Within PBEsol, GaSb [Cmcm] (at 2 GPa) is found to have a volume per atom of 22 Å³/atom.